Calculated properties

We ran r2SCAN on lanthanum fluoride (P63cm, no. 185) and found that its position of the strongest infrared absorption band is 226 cm^-1, its integrated intensity of the strongest infrared absorption band is 300 km/mol, its total infrared intensity is 1316 km/mol and its maximum polar LO phonon wavenumber is 453 cm^-1. When BaSm2PtO5 (P4/mbm, no. 127) is calculated with r2SCAN, the position of the strongest infrared absorption band is 596 cm^-1, the integrated intensity of the strongest infrared absorption band is 1504 km/mol, the total infrared intensity is 7063 km/mol and the maximum polar LO phonon wavenumber is 702 cm^-1. When MgHgS2 (I-42d, no. 122) is calculated with r2SCAN, the position of the strongest infrared absorption band is 312 cm^-1, the integrated intensity of the strongest infrared absorption band is 402 km/mol, the total infrared intensity is 1462 km/mol and the maximum polar LO phonon wavenumber is 391 cm^-1. We ran r²SCAN and HSE06 on CuSeO4·H2O (P-1, no. 2) and found that its position of the strongest infrared absorption band is 3255 cm^-1, its integrated intensity of the strongest infrared absorption band is 1896 km/mol, its total infrared intensity is 6689 km/mol and its maximum polar LO phonon wavenumber is 3546 cm^-1. We ran r²SCAN+rVV10 and r²SCAN on cadmium sulphide (R3m, no. 160) and found that its position of the strongest infrared absorption band is 237 cm^-1, its integrated intensity of the strongest infrared absorption band is 355 km/mol, its total infrared intensity is 548 km/mol and its maximum polar LO phonon wavenumber is 300 cm^-1. In experiments on CdS (wurtzite, P63mc), the zone-centre LO phonon is 304 cm⁻¹. When Ca4P6N12S (I-43m, no. 217) is calculated with r2SCAN, the position of the strongest infrared absorption band is 1078 cm^-1, the integrated intensity of the strongest infrared absorption band is 18735 km/mol, the total infrared intensity is 31896 km/mol and the maximum polar LO phonon wavenumber is 1212 cm^-1. We ran r²SCAN+rVV10 and r²SCAN on Ag3In2GaSe6 (C2) and found that its position of the strongest infrared absorption band is 205 cm^-1, its integrated intensity of the strongest infrared absorption band is 276 km/mol, its total infrared intensity is 1849 km/mol and its maximum polar LO phonon wavenumber is 252 cm^-1. We ran PBEsol+U on SrMnSbF (P4/nmm, no. 129) and found that its position of the strongest infrared absorption band is 206 cm^-1, its integrated intensity of the strongest infrared absorption band is 360 km/mol, its total infrared intensity is 1099 km/mol and its maximum polar LO phonon wavenumber is 328 cm^-1. When β-ZnP2 (P21/c) is calculated with r2SCAN, the position of the strongest infrared absorption band is 246 cm^-1, the integrated intensity of the strongest infrared absorption band is 65.5 km/mol, the total infrared intensity is 231 km/mol and the maximum polar LO phonon wavenumber is 468 cm^-1. We ran r2SCAN on RbSmP4O12 (C2/c) and found that its position of the strongest infrared absorption band is 991 cm^-1, its integrated intensity of the strongest infrared absorption band is 2467 km/mol, its total infrared intensity is 12969 km/mol and its maximum polar LO phonon wavenumber is 1353 cm^-1. When cobaltomenite (CoSeO3·2H2O) is calculated with r²SCAN+U and HSE06, the position of the strongest infrared absorption band is 3371 cm^-1, the integrated intensity of the strongest infrared absorption band is 1324 km/mol, the total infrared intensity is 9795 km/mol and the maximum polar LO phonon wavenumber is 3577 cm^-1. We ran r2SCAN on potassium pentafluoroaluminate (P4/mmm, no. 123) and found that its position of the strongest infrared absorption band is 638 cm^-1, its integrated intensity of the strongest infrared absorption band is 699 km/mol, its total infrared intensity is 1780 km/mol and its maximum polar LO phonon wavenumber is 702 cm^-1. When Ba3Sn2S7 (P21/c, no. 14) is calculated with r²SCAN+rVV10 and r²SCAN, the position of the strongest infrared absorption band is 191 cm^-1, the integrated intensity of the strongest infrared absorption band is 378 km/mol, the total infrared intensity is 3659 km/mol and the maximum polar LO phonon wavenumber is 416 cm^-1. We ran r²SCAN+rVV10 and r²SCAN on diiodine hexaoxide (P-1, no. 2) and found that its position of the strongest infrared absorption band is 567 cm^-1, its integrated intensity of the strongest infrared absorption band is 687 km/mol, its total infrared intensity is 3862 km/mol and its maximum polar LO phonon wavenumber is 921 cm^-1. When CsK2CoO2 (I4/mmm, no. 139) is calculated with r²SCAN and HSE06, the position of the strongest infrared absorption band is 709 cm^-1, the integrated intensity of the strongest infrared absorption band is 934 km/mol, the total infrared intensity is 1599 km/mol and the maximum polar LO phonon wavenumber is 786 cm^-1. We ran r2SCAN on strontium yttrium tantalate (P21/c, no. 14) and found that its position of the strongest infrared absorption band is 520 cm^-1, its integrated intensity of the strongest infrared absorption band is 1180 km/mol, its total infrared intensity is 11051 km/mol and its maximum polar LO phonon wavenumber is 701 cm^-1. When rhombohedral aluminum carbide is calculated with r2SCAN, the position of the strongest infrared absorption band is 428 cm^-1, the integrated intensity of the strongest infrared absorption band is 3364 km/mol, the total infrared intensity is 10795 km/mol and the maximum polar LO phonon wavenumber is 874 cm^-1. When AgInCr4Se8 (F-43m, no. 216) is calculated with r²SCAN and HSE06, the position of the strongest infrared absorption band is 258 cm^-1, the integrated intensity of the strongest infrared absorption band is 1704 km/mol, the total infrared intensity is 2112 km/mol and the maximum polar LO phonon wavenumber is 285 cm^-1. When MgZn2S3 (Cmc21, no. 36) is calculated with r2SCAN, the position of the strongest infrared absorption band is 280 cm^-1, the integrated intensity of the strongest infrared absorption band is 403 km/mol, the total infrared intensity is 1861 km/mol and the maximum polar LO phonon wavenumber is 393 cm^-1. When NaAs (P212121, no. 19) is calculated with r2SCAN, the position of the strongest infrared absorption band is 165 cm^-1, the integrated intensity of the strongest infrared absorption band is 55.9 km/mol, the total infrared intensity is 237 km/mol and the maximum polar LO phonon wavenumber is 230 cm^-1. When Tl3VF6 (R-3m, no. 166) is calculated with r²SCAN+U and HSE06, the position of the strongest infrared absorption band is 473 cm^-1, the integrated intensity of the strongest infrared absorption band is 1649 km/mol, the total infrared intensity is 3092 km/mol and the maximum polar LO phonon wavenumber is 552 cm^-1. We ran r2SCAN on Cu2ZnGeTe2S2 (C2, no. 5) and found that its position of the strongest infrared absorption band is 328 cm^-1, its integrated intensity of the strongest infrared absorption band is 345 km/mol, its total infrared intensity is 1567 km/mol and its maximum polar LO phonon wavenumber is 341 cm^-1. When MnTiVSe4 (Cm, no. 8) is calculated with r²SCAN+U and PBEsol+U, the position of the strongest infrared absorption band is 159 cm^-1, the integrated intensity of the strongest infrared absorption band is 525 km/mol, the total infrared intensity is 2967 km/mol and the maximum polar LO phonon wavenumber is 315 cm^-1. We ran r2SCAN on CaAlF5 (P21/c) and found that its position of the strongest infrared absorption band is 649 cm^-1, its integrated intensity of the strongest infrared absorption band is 454 km/mol, its total infrared intensity is 2281 km/mol and its maximum polar LO phonon wavenumber is 766 cm^-1. We ran r²SCAN+rVV10 and r²SCAN on silicon monotelluride (Cm, no. 8) and found that its position of the strongest infrared absorption band is 263 cm^-1, its integrated intensity of the strongest infrared absorption band is 194 km/mol, its total infrared intensity is 297 km/mol and its maximum polar LO phonon wavenumber is 491 cm^-1. We ran PBEsol+U on Sr3CaRhO6 (R-3c, no. 167) and found that its position of the strongest infrared absorption band is 472 cm^-1, its integrated intensity of the strongest infrared absorption band is 1702 km/mol, its total infrared intensity is 7579 km/mol and its maximum polar LO phonon wavenumber is 581 cm^-1. When chalcopyrite AGSe is calculated with r2SCAN, the position of the strongest infrared absorption band is 237 cm^-1, the integrated intensity of the strongest infrared absorption band is 377 km/mol, the total infrared intensity is 668 km/mol and the maximum polar LO phonon wavenumber is 263 cm^-1. We ran r²SCAN+U and HSE06 on MgCoCr4O8 (F-43m, no. 216) and found that its position of the strongest infrared absorption band is 476 cm^-1, its integrated intensity of the strongest infrared absorption band is 6247 km/mol, its total infrared intensity is 9351 km/mol and its maximum polar LO phonon wavenumber is 728 cm^-1. We ran r2SCAN on Sr5Au2O8 (I4/mmm, no. 139) and found that its position of the strongest infrared absorption band is 532 cm^-1, its integrated intensity of the strongest infrared absorption band is 3137 km/mol, its total infrared intensity is 7473 km/mol and its maximum polar LO phonon wavenumber is 619 cm^-1. When Ca3Al3N5 (P-1, no. 2) is calculated with r2SCAN, the position of the strongest infrared absorption band is 601 cm^-1, the integrated intensity of the strongest infrared absorption band is 2195 km/mol, the total infrared intensity is 11254 km/mol and the maximum polar LO phonon wavenumber is 873 cm^-1. When Na2AuBi (Cmcm, no. 63) is calculated with r²SCAN+rVV10 and r²SCAN, the position of the strongest infrared absorption band is 123 cm^-1, the integrated intensity of the strongest infrared absorption band is 170 km/mol, the total infrared intensity is 540 km/mol and the maximum polar LO phonon wavenumber is 189 cm^-1. When ZnMnGeO4 (Pnma, no. 62) is calculated with r²SCAN+U and PBEsol+U, the position of the strongest infrared absorption band is 328 cm^-1, the integrated intensity of the strongest infrared absorption band is 596 km/mol, the total infrared intensity is 3779 km/mol and the maximum polar LO phonon wavenumber is 814 cm^-1.